DFT results

potassium dibromotetranitroplatinate(IV) (No. 14) | DFT-r2SCAN | N a-axis RMS displacement at 298 K 0.135 Å | u_rms(N) along b at 298 K 0.135 Å | 298 K rms displacement ⟨u_c²⟩^(1/2) of nitrogen atoms 0.132 Å | Br a-axis RMS displacement at 298 K 0.124 Å | u_rms(Br) along b at 298 K 0.147 Å | 298 K rms displacement ⟨u_c²⟩^(1/2) of bromine atoms 0.148 Å